Simulation summary

Within r2SCAN+SOC, the (100) surface of NbTe4 (P4/mcc) (13.0 Å film) is found to have a surface energy of 0.13 J/m2.
the (001) CuIn<sub>4</sub> surface (P4/nbm) (17.3 Å film) was studied in SG4 (remark: doubtful: it includes the strain energy of another functional's geometry), where its surface energy equals 0.54 J/m2.
Within r2SCAN+SOC, the (100) YZrGe surface (P4/nmm) (4.1 Å film) (remark: doubtful: it includes the strain energy of another functional's geometry) is found to have a surface energy of 1.47 J/m2.
the (110) Sr<sub>5</sub>AgZn<sub>4</sub> surface (P4/mmm) (10.7 Å film) was studied in HSE06 (remark: doubtful: it includes the strain energy of another functional's geometry), where its surface energy equals 0.51 J/m2.
The (110) surface of CaLaZnIn (F-43m) (5.3 Å film) was studied in LDA (remark: doubtful: it includes the strain energy of another functional's geometry), where its surface energy equals 0.83 J/m2.
Within HSE06, the (11-20) C40 titanium disilicide surface (P6<sub>2</sub>22) (6.2 Å film) (remark: doubtful: it includes the strain energy of another functional's geometry) is found to have a surface energy of 1.99 J/m2.
Within PET-MAD-S 1.6 (machine-learned potential), the (110) LiPdH surface (P4/mmm) (21.4 Å film) is found to have a surface energy of 0.94 J/m2.
Within PBEsol, the (100) surface of Ag2Se (Pnma) (10.5 Å film) (remark: doubtful: the cells may differ in a second way, such as a distortion that only some of them made, so their differences needn't come from the stated change) is found to have a surface energy of 0.31 J/m2.